Simulation summary

Within r2SCAN+rVV10, the nickel osmium tantalum telluride Ni4OsTa3Te4 [P2/m, #10] is found to have an elastic shear modulus of 31 GPa and a Young's modulus E of 79 GPa. Within DFT-HSE06, BaHg2As2O8 [C2/m, #12] is found to have a theoretical energy band gap of 3.09 eV.